With r2SCAN, we obtain for Ta$_{2}$N [P$\bar{3}$m1, No. 164] (r2SCAN-relaxed structure) a ρλ along the a axis at constant λ of 11.5 ×10⁻¹⁶ Ω m², a ρλ along the c axis at constant λ of 7.37 ×10⁻¹⁶ Ω m² and a resistivity times electron mean free path (same λ for all states, from the directional mean of the conductivity) of 9.68 ×10⁻¹⁶ Ω m².
With PBEsol, we obtain for LaCu$_{4}$P$_{3}$ [P4/nmm, No. 129] (r2SCAN-relaxed structure) a ρλ along the a axis at constant λ of 28.8 ×10⁻¹⁶ Ω m², a ρλ along the c axis at constant λ of 34.8 ×10⁻¹⁶ Ω m² and a resistivity times electron mean free path (same λ for all states, from the directional mean of the conductivity) of 30.5 ×10⁻¹⁶ Ω m².
With HSE06, we obtain for PtPb [P63/mmc] (r2SCAN structure) a ρλ along the a axis at constant λ of 8.58 ×10⁻¹⁶ Ω m², a ρλ along the c axis at constant λ of 18.7 ×10⁻¹⁶ Ω m² and a resistivity times electron mean free path (same λ for all states, from the directional mean of the conductivity) of 10.5 ×10⁻¹⁶ Ω m².
With LAK, we obtain for Mo3Al2C [P4132] (r2SCAN structure) a resistivity–mean free path product, constant-λ approximation of 24.0 ×10⁻¹⁶ Ω m².
With r2SCAN + spin-orbit coupling, we obtain for YCo$_{2}$Si$_{2}$ [I4/mmm, No. 139] (remark: not checked against measurements) a ρλ along the a axis at constant λ of 18.4 ×10⁻¹⁶ Ω m², a ρλ along the c axis at constant λ of 10.9 ×10⁻¹⁶ Ω m² and a (ρ₀λ)_avg, average over transport directions, constant mean free path of 14.9 ×10⁻¹⁶ Ω m².
With r2SCAN, we obtain for Ga-I (at the r2SCAN equilibrium geometry, lattice constants ordered a < c < b) a ρλ along the a axis at constant λ of 9.98 ×10⁻¹⁶ Ω m², a ρλ along the b axis at constant λ of 60.8 ×10⁻¹⁶ Ω m², a ρλ along the c axis at constant λ of 24.6 ×10⁻¹⁶ Ω m² and a resistivity times electron mean free path (same λ for all states, from the directional mean of the conductivity) of 19.1 ×10⁻¹⁶ Ω m².
Calculations on CaNiGe [P4/nmm, No. 129] (r2SCAN-relaxed structure) with PBEsol yield a ρλ along the a axis at constant λ of 9.37 ×10⁻¹⁶ Ω m², a ρλ along the c axis at constant λ of 27.3 ×10⁻¹⁶ Ω m² and a resistivity times electron mean free path (same λ for all states, from the directional mean of the conductivity) of 12.0 ×10⁻¹⁶ Ω m².
Calculations on Zr$_{3}$Al$_{3}$C$_{5}$ [P6$_{3}$/mmc, No. 194] (r2SCAN-relaxed structure) with HSE06 yield a ρλ along the a axis at constant λ of 22.5 ×10⁻¹⁶ Ω m², a ρλ along the c axis at constant λ of 1680 ×10⁻¹⁶ Ω m² and a resistivity times electron mean free path (same λ for all states, from the directional mean of the conductivity) of 33.6 ×10⁻¹⁶ Ω m².
Calculations on MnP-type PdSi [Pnma] with LAK (remark: not checked against measurements) yield a ρλ along the a axis at constant λ of 10.8 ×10⁻¹⁶ Ω m², a ρλ along the b axis at constant λ of 15.3 ×10⁻¹⁶ Ω m², a ρλ along the c axis at constant λ of 16.3 ×10⁻¹⁶ Ω m² and a (ρ₀λ)_avg, average over transport directions, constant mean free path of 13.7 ×10⁻¹⁶ Ω m².
With r2SCAN, we obtain for CsCl-type YMg (r2SCAN-relaxed structure) a resistivity–mean free path product, constant-λ approximation of 12.0 ×10⁻¹⁶ Ω m².
Calculations on Lu$_{3}$Ni$_{7}$B$_{2}$ [P6$_{3}$/mmc, No. 194] (r2SCAN-relaxed structure) with r2SCAN yield a ρλ along the a axis at constant λ of 23.8 ×10⁻¹⁶ Ω m², a ρλ along the c axis at constant λ of 12.3 ×10⁻¹⁶ Ω m² and a resistivity times electron mean free path (same λ for all states, from the directional mean of the conductivity) of 18.1 ×10⁻¹⁶ Ω m².
With LAK, we obtain for Ca$_{5}$Ag$_{3}$ [I4/mcm, No. 140] (r2SCAN-relaxed structure) a ρλ along the a axis at constant λ of 19.6 ×10⁻¹⁶ Ω m², a ρλ along the c axis at constant λ of 22.9 ×10⁻¹⁶ Ω m² and a resistivity times electron mean free path (same λ for all states, from the directional mean of the conductivity) of 20.6 ×10⁻¹⁶ Ω m².
With r2SCAN, we obtain for Ni3Sn [Pmmn] (with the a axis shorter than b) (remark: not checked against measurements) a ρλ along the a axis at constant λ of 8.78 ×10⁻¹⁶ Ω m², a ρλ along the b axis at constant λ of 12.8 ×10⁻¹⁶ Ω m², a ρλ along the c axis at constant λ of 9.67 ×10⁻¹⁶ Ω m² and a (ρ₀λ)_avg, average over transport directions, constant mean free path of 10.2 ×10⁻¹⁶ Ω m².
Calculations on LaMgSi$_{2}$ [I4$_{1}$/amd, No. 141] (r2SCAN-relaxed structure) with PBEsol yield a ρλ along the a axis at constant λ of 27.1 ×10⁻¹⁶ Ω m², a ρλ along the c axis at constant λ of 53.6 ×10⁻¹⁶ Ω m² and a resistivity times electron mean free path (same λ for all states, from the directional mean of the conductivity) of 32.5 ×10⁻¹⁶ Ω m².
Calculations on Mg2Rh [I4/mmm] with LAK (remark: not checked against measurements) yield a ρλ along the a axis at constant λ of 15.2 ×10⁻¹⁶ Ω m², a ρλ along the c axis at constant λ of 10.6 ×10⁻¹⁶ Ω m² and a (ρ₀λ)_avg, average over transport directions, constant mean free path of 13.2 ×10⁻¹⁶ Ω m².
With RPBE, we obtain for fluorite-type PtGa$_{2}$ [Fm$\bar{3}$m, No. 225] (remark: not checked against measurements) a resistivity–mean free path product, constant-λ approximation of 8.35 ×10⁻¹⁶ Ω m².
Calculations on Cu$_{3}$Sn [P6$_{3}$/mmc, No. 194] (r2SCAN-relaxed structure) with LAK yield a ρλ along the a axis at constant λ of 9.83 ×10⁻¹⁶ Ω m², a ρλ along the c axis at constant λ of 9.86 ×10⁻¹⁶ Ω m² and a resistivity times electron mean free path (same λ for all states, from the directional mean of the conductivity) of 9.84 ×10⁻¹⁶ Ω m².
Calculations on In$_{3}$S$_{4}$ [Fd$\bar{3}$m, No. 227] (r2SCAN-relaxed structure) with HSE06 yield a resistivity–mean free path product, constant-λ approximation of 23.9 ×10⁻¹⁶ Ω m².
Calculations on K [Im$\bar{3}$m, No. 229] (r2SCAN-relaxed structure) with LAK yield a resistivity–mean free path product, constant-λ approximation of 22.9 ×10⁻¹⁶ Ω m².
With HSE06, we obtain for NiP [Pbca, No. 61] (at the r2SCAN equilibrium geometry, lattice constants ordered a < c < b) a ρλ along the a axis at constant λ of 33.2 ×10⁻¹⁶ Ω m², a ρλ along the b axis at constant λ of 26.9 ×10⁻¹⁶ Ω m², a ρλ along the c axis at constant λ of 39.3 ×10⁻¹⁶ Ω m² and a resistivity times electron mean free path (same λ for all states, from the directional mean of the conductivity) of 32.3 ×10⁻¹⁶ Ω m².
With HSE06, we obtain for antiperovskite La$_{3}$AlC (r2SCAN-relaxed structure) a resistivity–mean free path product, constant-λ approximation of 41.3 ×10⁻¹⁶ Ω m².
With r2SCAN + spin-orbit coupling, we obtain for B2 TiOs [Pm$\bar{3}$m, No. 221] (r2SCAN-relaxed structure) a resistivity–mean free path product, constant-λ approximation of 24.0 ×10⁻¹⁶ Ω m².
Calculations on B20 CoSi with HSE06 (remark: not checked against measurements; this method has a lower state, which isn't used) yield a resistivity–mean free path product, constant-λ approximation of 322 ×10⁻¹⁶ Ω m².
Calculations on L12 TaRh$_{3}$ with r2SCAN + spin-orbit coupling (remark: not checked against measurements) yield a resistivity–mean free path product, constant-λ approximation of 10.1 ×10⁻¹⁶ Ω m².